{"compound": "VTi₂C₃", "space_group": "P6₃/mmc, No. 194", "system": "spin-orbit: if heavy", "method": "DFT (r2SCAN)", "ω_log (r2SCAN, with any SOC correction) [meV]": 33.8, "defect-free London length λL calculated with r2SCAN, including the spin-orbit correction if any [nm]": 86, "ξ0 (clean limit, r2SCAN + any SOC correction) [nm]": 5, "superconducting gap variation across the Fermi surface (r2SCAN, SOC-corrected where applicable) [%]": 43, "product λ⟨ω²⟩ of EPC constant and mean square phonon frequency in r2SCAN, with any SOC correction [meV²]": 2422}
{"compound": "ZrSc₂C₄", "space_group": "P4/mmm, No. 123", "system": "spin-orbit: if heavy", "method": "DFT (r2SCAN)", "ω_log (r2SCAN, with any SOC correction) [meV]": 39.1, "defect-free London length λL calculated with r2SCAN, including the spin-orbit correction if any [nm]": 51, "ξ0 (clean limit, r2SCAN + any SOC correction) [nm]": 592, "superconducting gap variation across the Fermi surface (r2SCAN, SOC-corrected where applicable) [%]": 40, "product λ⟨ω²⟩ of EPC constant and mean square phonon frequency in r2SCAN, with any SOC correction [meV²]": 1141}
{"compound": "Cu₃S₄", "space_group": "Fd3̄m, No. 227", "system": "spin-orbit: if heavy", "method": "DFT (r2SCAN)", "ω_log (r2SCAN, with any SOC correction) [meV]": 17.5, "defect-free London length λL calculated with r2SCAN, including the spin-orbit correction if any [nm]": 62, "ξ0 (clean limit, r2SCAN + any SOC correction) [nm]": 45, "superconducting gap variation across the Fermi surface (r2SCAN, SOC-corrected where applicable) [%]": 32, "product λ⟨ω²⟩ of EPC constant and mean square phonon frequency in r2SCAN, with any SOC correction [meV²]": 349}
{"compound": "Mg₆B₂N", "space_group": "P6̄m2, No. 187", "system": "spin-orbit: if heavy", "method": "DFT (r2SCAN)", "ω_log (r2SCAN, with any SOC correction) [meV]": 30.4, "product λ⟨ω²⟩ of EPC constant and mean square phonon frequency in r2SCAN, with any SOC correction [meV²]": 453}